Calculated properties

Formula & Case & Method & Remark & Result \\
\hline
amorphous InGaZn4O7 capped with amorphous Al2O3 & Si on Zn's site with added H (charge +1; 2.6 Å into the amorphous InGaZn4O7 from the interface; nearest its centre are O at 1.1 Å, H at 1.3 Å and Si at 1.3 Å) in a stack & PBEsol on HSE06 geometries & atoms' shifts narrowly missed their lab check; one small model of the interface; includes a wider rearrangement of the stack & change in initial-state In 3d binding energy caused by the defect at one atom 3.0 Å from its centre 0.10 eV; change in initial-state Zn 2p binding energy caused by the defect at one atom 3.2 Å from its centre 0.39 eV; change in initial-state O 1s binding energy caused by the defect at one atom 3.3 Å from its centre 0.65 eV; change in initial-state Zn 2p binding energy caused by the defect at one atom 3.4 Å from its centre 0.25 eV; change in initial-state Zn 2p binding energy caused by the defect at one atom 3.5 Å from its centre 0.48 eV; change in initial-state O 1s binding energy caused by the defect at one atom 3.6 Å from its centre -0.08 eV \\
amorphous In3GaZn2O8 capped with amorphous Al2O3 & O vacancy with added 2 H (charge +4; 5.7 Å into the amorphous In3GaZn2O8 from the interface; nearest its centre are O at 1.4 Å, In at 1.8 Å and In at 2.1 Å) in a stack & PBEsol on HSE06 geometries & atoms' shifts narrowly missed their lab check; one small model of the interface; includes a wider rearrangement of the stack; the passivant doesn't stay bonded at the defect; the defect has rebonded away from its first site & change in initial-state In 3d binding energy caused by the defect at one atom 3.2 Å from its centre 1.21 eV; change in initial-state O 1s binding energy caused by the defect at one atom 3.3 Å from its centre 1.13 eV; change in initial-state In 3d binding energy caused by the defect at one atom 3.5 Å from its centre 1.39 eV; change in initial-state O 1s binding energy caused by the defect at one atom 3.5 Å from its centre 1.89 eV; defect-induced initial-state O 1s binding-energy shift for one atom 3.9 Å from the defect center (lower-valued of 2 site types at that distance) 0.86 eV; defect-induced ΔEB(O 1s) (initial state, one atom 3.9 Å from the defect center, higher of 2 distinct values there) 1.29 eV \\
model 2 of the amorphous SiO2/amorphous InGaZnO4 heterostructure & W on Ga's site with added H (charge +4; 5.9 Å into the amorphous InGaZnO4 from the interface; nearest its centre are O at 1.6 Å, O at 1.8 Å and H at 2.1 Å) in a stack & PBEsol on HSE06 geometries & atoms' shifts narrowly missed their lab check; one small model of the interface; includes a wider rearrangement of the stack & change in initial-state In 3d binding energy caused by the defect at one atom 2.9 Å from its centre 0.48 eV; change in initial-state O 1s binding energy caused by the defect at one atom 3.2 Å from its centre 0.42 eV; change in initial-state O 1s binding energy caused by the defect at one atom 3.4 Å from its centre 0.60 eV; change in initial-state O 1s binding energy caused by the defect at one atom 3.5 Å from its centre -0.56 eV; change in initial-state O 1s binding energy caused by the defect at one atom 3.8 Å from its centre 0.50 eV; change in initial-state In 3d binding energy caused by the defect at one atom 3.9 Å from its centre 0.31 eV \\
Al2O3/cation-terminated In0.5Ga0.5As(001) & As vacancy (charge +1; 4.8 Å into the In0.5Ga0.5As from the interface; nearest its centre are In at 2.1 Å, In at 2.2 Å and Ga at 3.0 Å) in a stack & PBEsol on HSE06 geometries & atoms' shifts narrowly missed their lab check; one small model of the interface; the alloy is an ordered stand-in & change in initial-state In 3d binding energy caused by the defect at one atom 2.1 Å from its centre 0.19 eV; change in initial-state In 3d binding energy caused by the defect at one atom 2.2 Å from its centre 0.25 eV; change in initial-state Ga 2p binding energy caused by the defect at one atom 3.0 Å from its centre 0.58 eV; change in initial-state Ga 2p binding energy caused by the defect at one atom 3.1 Å from its centre 0.62 eV; defect-induced initial-state As 3d binding-energy shift for one atom 3.9 Å from the defect center (lower-valued of 2 site types at that distance) 0.20 eV; defect-induced ΔEB(As 3d) (initial state, one atom 3.9 Å from the defect center, higher of 2 distinct values there) 0.28 eV \\